DFT results

aniline adsorbed on bare θ-TaN(0001), ending in Ta, coverage 1.12 × 10¹⁴ cm⁻², molecular state / vdW-DF2 (remark: the same calculation in r2SCAN+rVV10 missed its lab check; the surface is metastable, as it has a lower form) / adsorption energy (negative if bound): -1.89 eV
oxygen vacancy in amorphous indium–gallium oxide (In:Ga atomic ratio 2:1), N = 180 atoms, sample 3, EF − E_CBM = 0, with respect to ½O2 / r2SCAN (remark: a learned potential made the glass; not checked against measurements) / formation energy at the most stable site (charge +2): 1.17 eV / formation energy at the most stable site (charge 0): 2.15 eV
amorphous Na2Si2O5, reaction Na-O + H2O → Na-OH + H-O of one molecule with one Na-O bond, mean over 3 typical bonds / rev-vdW-DF2 on r²SCAN+rVV10 geometries (remark: barely checked against measurements; a learned potential made the glass; probably about 0.2 eV too low, to judge by coupled cluster on molecules; the search is unsure in glasses with a metal; many such bonds gave no path; at some sites the attacked bond doesn't fully break) / transition-state energy (relative to the free gas and the empty glass): 0.74 eV
polar Pca2₁ HfO2 with cation-site Y and anion-site F fractions of 3.12% and 1.56% respectively, no applied stress, one quasirandom Hf31YO63F supercell, single-domain homogeneous reversal by way of the T phase (P4_2/nmc) / LDA (remark: not checked against measurements) / switching barrier: 75.3 meV per formula unit / energy of the reversed state relative to the start, with the dopants left in place: 3.2 meV per formula unit / spontaneous polarization (half the charge switched along c): 54.9 μC/cm²
the reaction cyclo[CH(O)CH2CH2CHCHCH]* + O* → cyclo[CCHCH(O)CH2CH2CH]* + OH* on Ru(0001) / rev-vdW-DF2 / C-H distance in the transition state (breaking bond): 1.54 Å / H-O distance in the transition state (forming bond): 1.25 Å / magnitude of the transition state's imaginary frequency (rigid slab): 1531 cm-1 / net Bader charge on the adsorbate in the transition state: -1.52 e / zero-point correction to the forward barrier: -0.16 eV
the reaction CH2NH2* → CH2* + NH2* on Mo/Si-terminated tetragonal MoSi2(110) / RPBE//rev-vdW-DF2 (remark: not checked against measurements) / reaction energy (each species adsorbed separately): -0.54 eV
Al2O3/As-terminated In0.5Ga0.5As(001), added O atom (bonded to 1 H at 0.97 Å, 1 Ga at 1.93 Å and 1 In at 2.45 Å; 2.9 Å into the In0.5Ga0.5As from the interface) at O on As's site with added H (charge +2; 3.0 Å into the In0.5Ga0.5As from the interface) in a stack / PBEsol ΔSCF on HSE06 geometries (remark: atoms' shifts narrowly missed their lab check; one small model of the interface; the alloy is an ordered stand-in; includes this model's interface dipole) / core-level O 1s binding-energy shift (relative to the mean line inside the amorphous Al2O3 without the defect): -0.60 eV / initial-state part of the O 1s shift (relative to the mean line inside the amorphous Al2O3 without the defect): 0.47 eV / final-state (screening) part of the O 1s shift (relative to the mean line inside the amorphous Al2O3 without the defect): -1.07 eV
a 2-atom In cluster on bare MgO(100), lowest form found, unreacted with the surface / PBEsol (remark: the same calculation in r2SCAN+rVV10 missed its lab check) / binding energy per atom against isolated adatoms (positive if bound): 0.67 eV / energy to detach one atom as an isolated adatom: 1.33 eV / binding energy per atom against free atoms (positive if bound): 1.43 eV
aqueous [Fe(C4H4O5)(H2O)4]⁺, octahedral, sextet, ligand bound by 1 alcohol O and 1 carboxyl O, protonated at carboxyl O; ligand, in any protonation state: L-malate / B3LYP-D4/C-PCM with no outer waters / O-H bond length of the most positive H: 0.972 Å / zero-point energy: 489.4 kJ/mol / coordination number of Fe: 6
Mg/V co-doped zinc-blende AlN (16.7% Mg and 8.33% V, as fractions of cation sites), fully relaxed Al36Mg8V4N48 supercell, one special quasi-random structure / r2SCAN (remark: not checked against measurements) / lattice constant a: 4.433 Å
titanium disilicide (TiSi2) (Cmcm), Cl(Si), Si (4c), 1NN: Si, 2.51 Å / PBEsol + defect scattering theory (remark: not checked against measurements) / residual resistivity in the dilute limit (averaged over directions): 40.0 μΩ cm per at.%
bare Mo(110) substrate, ordered monolayer of the phosphonic acid C2H7O3P (R-PO(OH)2 → RPO3H* + ½ H2, R = ethyl) / optB88-vdW on rev-vdW-DF2 geometries (remark: not checked against measurements; a small difference, which magnifies errors) / reaction energy per added molecule (on going from 3.58 to 4.09 per nm², negative if favourable): -3.5 eV / reaction energy per added molecule (on going from 4.09 to 4.77 per nm², negative if favourable): -3.8 eV
fully H-covered Si(111) (one terminal H per top Si), O atom (in OH; bonded to H, and to Si of the surface; one of 2 alike) of reacted H2O2 (split into 2 × OH (on Si)), surface concentration Γ = 0.87 nm⁻² / HSE06 ΔSCF on r²SCAN+rVV10 geometries (remark: not checked against measurements; other products may be lower) / core-level O 1s binding-energy shift (relative to O bonded to H and O in gaseous H2O2): -4.33 eV
ScRhGe (Pnma), relaxed using the r2SCAN functional, b the shortest axis and c the longest / PBEsol + Boltzmann transport with a constant relaxation time (remark: the same calculation in r2SCAN missed its lab check on Hall coefficients for a constant mean free path; the mean Hall coefficient's sign depends on the scattering that is assumed) / ordinary weak-field Hall coefficient at 295 K (negative if electron-like) (field along a): 3.55 ×10⁻¹⁰ m³/C / ordinary weak-field Hall coefficient at 295 K (negative if electron-like) (field along b): 2.18 ×10⁻¹⁰ m³/C / ordinary weak-field Hall coefficient at 295 K (negative if electron-like) (field along c): -3.78 ×10⁻¹⁰ m³/C / ordinary weak-field Hall coefficient at 295 K (negative if electron-like) (averaged over directions): 0.650 ×10⁻¹⁰ m³/C
gaseous CH3NC(CH3)NCH2, 10 Pa partial pressure, N2 buffer gas at 100 Pa / unimolecular rate theory on ωB97M(2)//PBE0-D3(BJ) (remark: the same calculation in ωB97M-V missed its lab check on main-group rates; faster routes may be missing) / log10 of an upper bound on the total one-step unimolecular decomposition rate in s⁻¹ (100 °C): -24.9 / log10 of an upper bound on the total one-step unimolecular decomposition rate in s⁻¹ (200 °C): -15.5 / log10 of an upper bound on the total one-step unimolecular decomposition rate in s⁻¹ (300 °C): -9.4 / log10 of an upper bound on the total one-step unimolecular decomposition rate in s⁻¹ (400 °C): -5.1 / temperature at which an upper bound on the total one-step unimolecular decomposition rate reaches 0.01 s⁻¹: 500 °C
2H-tungsten disulphide, nearest-neighbor N(S)–Cl(S) pair, 2H polytype, at the measured lattice, charge 0, C3v symmetry, local vibrational mode: the highest of 3, 2-fold degenerate / HSE06 / harmonic wavenumber: 635 cm-1
alpha-quartz SiO2 (P3221), P on Si's site next to a vacancy of O, charge -1, C1 symmetry, local vibrational mode: the 2nd highest of 2, mostly of atoms other than the defect's P, in a phonon gap / r2SCAN (remark: its lab check passed, but had no case like this; may lie within the host's longitudinal optical band) / harmonic wavenumber: 910 cm-1
isolated neutral Nb–Tl diatomic system, pair energy minus the sum of the isolated-atom energies, lowest state found / scalar-relativistic ωB97M-V (remark: not checked against measurements) / interaction energy (0.35 Å apart): 11094.9 eV / interaction energy (0.4 Å apart): 7636.1 eV / interaction energy (0.45 Å apart): 5335.8 eV / interaction energy (0.5 Å apart): 3811.3 eV / interaction energy (0.6 Å apart): 2097.4 eV / interaction energy (0.7 Å apart): 1228.2 eV
(21-32) twin interface in AlB2-type TiB2 / r²SCAN + Landauer transport (remark: this method missed its lab check on pure metals' clean boundaries) / specific resistance: 3.19 fΩ m² / mean electron reflection probability: 51.8 % / Landauer conductance per area: 0.1621 ×10¹⁵ S/m²
dissociation step N2* → 2N* on the Si-terminated t-WSi2(112) surface / harmonic transition-state theory on rev-vdW-DF2 (remark: this method missed its lab check on barriers; the surface itself rearranges) / log10 of the forward rate constant in s⁻¹ (200 °C): -1.2 / log10 of the forward rate constant in s⁻¹ (300 °C): 0.6 / log10 of the forward rate constant in s⁻¹ (400 °C): 1.8 / log10 of the backward rate constant in s⁻¹ (300 °C, per site at unit coverages): -11.5 / log10 of the reaction probability per collision from the gas (300 °C): -11.6
amorphous In-Ga-Zn-O (In:Ga:Zn = 1:1:2), Zn atom (bonded to 4 O at 1.92 to 2.05 Å), quenched sample no. 5, free of defects / r²SCAN with semicore states (remark: such values missed their lab check; a learned potential made the glass) / quadrupole coupling C_Q of ⁶⁷Zn: -21.1 MHz
gas-phase reaction Ti(N(CH3)2)2Cl2 → Ti(N(CH3)2)2Cl + Cl / r²SCAN+rVV10//PBE0-D3(BJ) (remark: not checked against measurements) / reaction enthalpy at 298 K: 462.2 kJ/mol
6-atom Co cluster on the Al(111) surface, lowest-energy structure found, unreacted with the surface / RPBE (remark: the same calculation in r2SCAN+rVV10 missed its lab check; a larger cell may hold a lower, longer shape; rests on an intact structure that is metastable against reacting with the surface) / binding energy per atom against isolated adatoms (positive if bound): 0.57 eV / energy to detach one atom as an isolated adatom: 0.95 eV / energy per atom relative to the bulk metal: 0.65 eV / binding energy per atom against free atoms (positive if bound): 3.70 eV / energy to split into adsorbed clusters of 4 and 2 atoms: 1.21 eV / energy to split into adsorbed clusters of 3 and 3 atoms: 0.85 eV
bixbyite indium sesquioxide, O(i), charge -1, spin 1/2, about C1 symmetry, nucleus: In with 7 O at 2.18 to 2.43 Å, 2.43 Å from the atom with the most spin / HSE06 (remark: this charge is never the stable one; the isotropic part lacks core polarization) / isotropic ¹¹⁵In hyperfine coupling a: -48.1 MHz / axial ¹¹⁵In hyperfine coupling b (A∥ = a + 2b): -1.01 MHz